Computed values

fluorinated β-Ga₂O₃(010) with 11.6 F/nm², ligand transfer F* + AlCl(CH3)2 → Cl* + AlF(CH3)2, which hands Cl to a top Ga atom (originally bonded to 3 F and 2 O; already with 1 Cl in place of as many F), 1.37 nm² slab cell
functional: HSE06-D3(BJ)//r²SCAN+rVV10
remark: not checked against measurements; other bonds change too; the ligand ends on another atom; the surface is metastable, as it has a lower form
energy change from the most tightly bound state found to the separated products: 2.22 eV

HfO₂/SiO₂/strained-Si₀.₇₅Ge₀.₂₅(001) stack (Si in-plane lattice parameter), Si atom (bonded to 1 H at 1.48 Å, 2 Si at 2.35 Å and 1 Ge at 2.39 Å; bonded to the added H; 1.5 Å into the Si0.75Ge0.25 from the Si0.75Ge0.25/SiO2 interface at the channel's upper face) at a Si vacancy with added 2 H (charge 0; 2.5 Å into the Si0.75Ge0.25 from the Si0.75Ge0.25/SiO2 interface at the channel's upper face) in a stack
functional: HSE06
remark: one small model of the interface; the alloy is an ordered stand-in
ground-state Si partial charge from intrinsic atomic orbitals: -0.07 e

Hf₀.₅Zr₀.₅O₂:(Ga,P) in the polar Pca2₁ phase, on 6.25% and 6.25% of cation sites respectively, unstressed, one Hf₁₄Zr₁₄Ga₂P₂O₆₄ special quasi-random structure, single-domain, long axis labelled 1, positive 3 along the polarization relative to the fluorite parent phase
functional: HSE06
remark: not checked against measurements; functionals disagree widely
d33: 0.7 pm/V
d33,f with in-plane substrate clamping, along c: -2.43 pm/V

IrSi (iridium silicide) [Pnma, no. 62], cobalt hopping between interstitial positions, c > a > b
functional: r2SCAN
net Bader charge of the Co atom in the transition state: -0.03 e
magnetic moment of Co at the transition state: 1.55 μB
relaxation volume ΔV_rel at the transition state: 12.7 Å³
nearest cobalt-silicon distance at the transition state: 2.18 angstrom
nearest cobalt-iridium distance at the transition state: 2.42 angstrom

non-crystalline In-Zn oxide of metal composition In:Zn = 5:1, O atom (bonded to 3 In and 1 Zn; 3.45 Å from the defect) at an O vacancy (charge 0; the missing O was bonded to 2 In and 1 Zn; nearest metals Zn at 1.7 Å, In at 2.1 Å, In at 2.5 Å, Zn at 2.7 Å and In at 3.0 Å)
functional: r2SCAN
remark: such values missed their lab check; a learned potential made the glass; it may ionize in a larger cell
C_Q (e²qQ/h) of ¹⁷O: 5.43 MHz
electric-field-gradient (EFG) asymmetry η: 0.72

zircon-type HfSiO₄, boron replacing silicon paired with a silicon-on-hafnium antisite, charge -2, spin 1/2, about Cs symmetry, nucleus: O with 1 B at 1.54 Å, 1 Si at 1.75 Å and 1 Hf at 2.20 Å, 1.75 Å from the atom with the most spin, mean of 2 alike
functional: HSE06
oxygen-17 hyperfine interaction tensor eigenvalue closest to zero: -9.51 MHz
principal component of A(¹⁷O) with the second-largest magnitude: -9.83 MHz
¹⁷O principal hyperfine coupling constant (largest in magnitude): -27.0 MHz
core-polarization contribution to the ¹⁷O isotropic hyperfine coupling constant: 4.17 MHz

initially bare Cu(110), then modified (added S: 5.6 per nm²), recoil ejection of S from the surface, kick along the outward normal to the S atom, which has 5 S-Cu bonds to the surface and is outermost, 0.72 nm² cell at 0 K
functional: r2SCAN
mean d_S-Cu to the surface prior to the kick: 2.38 angstrom
Bader effective charge of the struck sulfur atom before momentum transfer: -0.69 e
average Bader charge on the bonded Cu neighbours prior to recoil: 0.25 e

MgF2(110), ligand transfer F* + BCl3 → Cl* + BFCl2, which hands Cl to a top Mg atom (originally bonded to 5 F), 1.58 nm² cell
functional: HSE06-D3(BJ)//r²SCAN+rVV10
remark: not checked against measurements; the ligand ends on another atom
energy change from the most tightly bound state found to the separated products: 0.97 eV

amorphous In2O3, In atom (bonded to 5 O; to 6 O without the defect; 2.36 Å from the defect) at an O vacancy holding two H (charge +2; as one H on metal and a hydroxyl; the missing O was bonded to 4 In; nearest metals In at 2.1 Å, In at 2.1 Å, In at 2.4 Å, In at 2.6 Å and In at 3.5 Å)
functional: HSE06 on r²SCAN geometries
remark: such values missed their lab check, which had only other elements; a learned potential made the glass
¹¹⁵In nuclear quadrupole coupling constant (C_Q): 137 MHz

clean GaAs(110) slab, surface Ga atom (bonded to 3 As, and to As of the adsorbate; 0.5 Å below the adsorbate-free surface's top heavy atom) beside intact adsorbed AsH3, surface coverage 0.74 nm⁻²
functional: PBEsol ΔSCF on r²SCAN+rVV10 geometries
remark: its lab check passed, but had no case like this; its calibration, in a metal, may not carry over
Ga 2p3/2 core-level binding energy (CLBE, from the surface's pre-adsorption vacuum level, aligned to one measured peak): 1121.83 eV

2H-AlN, palladium replacing aluminum, charge +2, spin 1/2, about Cs symmetry, nucleus: Al with 4 N at 1.86 to 1.94 Å, 3.14 Å from the atom with the most spin, mean of 4 alike
functional: HSE06
remark: the isotropic part lacks core polarization
²⁷Al isotropic hyperfine coupling constant: -6.82 MHz
²⁷Al dipolar hyperfine coupling b (A_∥ = a_iso + 2b): 0.32 MHz

clean Ru(0001), F atom (bonded to Ta, and to Ru of the surface; one of 3 alike) of intact adsorbed TaF5, surface coverage 0.99 nm⁻²
functional: PBEsol ΔSCF on r²SCAN+rVV10 geometries
remark: not checked against measurements
ΔE_B(F 1s) + Φ(adsorbate-free surface), relative to the average over 5 F bonded to Ta in gaseous TaF₅: -3.46 eV

wurtzite AlN with Y on 8.33% of the cation sites, (0001) film at +3% biaxial strain, one quasi-random Al44Y4N48 cell, lowest unconstrained path found for polarization reversal in 48 formula units
functional: LDA
remark: not checked against measurements
polarization reversal barrier: 61.8 meV per formula unit

short-circuited Mo(110)/Hf₀.₅Zr₀.₅O₂(001)/Mo(110) capacitor with a polar Pca2_1 film, 8 cation monolayers, chemically ordered alloy, epitaxially strained bcc Mo, ideal abrupt monodomain, nonpolar reference cubic fluorite, Ti substituted for the electrode metal in the plane next to the film at the top interface, P pointing into the top interface
functional: RPBE on r²SCAN+rVV10 geometries
remark: not checked against measurements; a band edge is near the Fermi level in r2SCAN+rVV10, so carriers may spill into the film
out-of-plane electric field E_z inside the film (negative if antiparallel to P): -5.8 MV/cm

amorphous In-Zn oxide (In:Zn = 1:2), O atom (bonded to 2 In and 2 Zn; 2.85 Å from the defect) at interstitial H (charge -1; as H on metal; nearest metals In at 1.9 Å, Zn at 2.0 Å, In at 2.2 Å, In at 3.2 Å and In at 3.2 Å)
functional: r2SCAN
remark: not checked against measurements; a learned potential made the glass; usually not the lowest form at this charge; without the cell's charged background, about 0.2 eV higher per unit of positive charge; with the core hole its sign may differ
initial-state O 1s core-level binding energy shift relative to the O average in the defect-free film: -0.07 eV
initial-state O 1s core-level binding energy shift relative to the same atom in the defect-free structure: 0.07 eV

gaseous TeH(hmds), name: (bis(trimethylsilyl)amido)hydridotellurium
functional: binary-encounter-Bethe (BEB) theory on G0W0 levels//ωB97X-D3(BJ)
remark: not checked against measurements
Maxwellian EII rate coefficient at kT_e = 2 eV: 1.4e-15 m³/s
Maxwellian EII rate coefficient at kT_e = 3 eV: 9.4e-15 m³/s
Maxwellian EII rate coefficient at kT_e = 5 eV: 5.5e-14 m³/s
Maxwellian EII rate coefficient at kT_e = 10 eV: 2.6e-13 m³/s